Computed values

formula, symmetry, system, functional, remark, ionization potential (semilocal DFT) [eV], E_vac − E_CBM (semilocal DFT) [eV]
orthorhombic zinc germanium nitride, #33, "(100) face, atoms: as cut", r²SCAN, -, 6.20, 3.90
triclinic SnHgAg2TeSe3, #1, (02-3) face, r2SCAN+rVV10, a learned potential puts a cut that couldn't be used 0.09 J/m² lower, 5.44, 5.28
monoclinic barium tin chloride (BaSn2Cl6), #14, (101) face, r2SCAN+rVV10, -, 6.56, 2.76
alpha-CoV2O6, C2/m, (001) surface, r2SCAN+rVV10, -, 5.85, 4.51